DFT results

| Compound | Space group | Method | Electron effective mass [m_e] |
|---|---|---|---|
| Cu2ZnSiO4 | No. 12 | PBEsol | 0.52 |